Calculated properties

MnRhCoAl in F-43m | HSE12s (remark: doubtful) | polycrystalline longitudinal sound velocity: 5.329 km/s | speed of sound (shear waves, polycrystal): 2.858 km/s | elastic Debye temperature θ$_D$: 395.3 K
PdAuAl$_2$ in C2/m, No. 12 | DFT (PBEsol) | near-Fermi-level density of states (DOS, window half-width ≈ 0.4 eV): 0.327 states/eV per atom | structural energy difference relative to the P$\bar{3}$m1 form: -98.63 meV atom⁻¹